According to r2SCAN molecular dynamics, the recoil ejection of H from the surface of amorphous SiO2 with 4.1 Si-CH3 per nm² (individual trajectory of hydrogen recoiling perpendicularly outward from the very top of the slab, initial kinetic energy 5.086 eV, 1 H–C bond to the surface, 0 K, 1.45 nm² cell) (remark: a learned potential made the glass) has a height gained by the hydrogen atom after 1.83 fs of 0.53 Å, a height gained by the hydrogen atom after 4.27 fs of 1.04 Å, a height gained by the hydrogen atom after 8.17 fs of 1.51 Å, a height gained by the hydrogen atom after 16.93 fs of 2.00 Å and a height gained by the hydrogen atom after 31.77 fs of 2.56 Å.
At the r2SCAN molecular dynamics level, the recoil ejection of H from the surface of (100) face of Si0.5Ge0.5, 2×1 reconstructed and covered with one hydrogen per dimer atom, after gaining 0.8 HF units per square nanometer (individual trajectory of hydrogen recoiling perpendicularly outward from the very top of the slab, initial kinetic energy 3.333 eV, 1 H–Ge bond to the surface, 0 K, 1.22 nm² cell) shows a height gained by the hydrogen atom after 2.26 fs of 0.53 Å, a height gained by the hydrogen atom after 5.26 fs of 1.05 Å, a height gained by the hydrogen atom after 9.73 fs of 1.56 Å and a height gained by the hydrogen atom after 16.03 fs of 2.05 Å.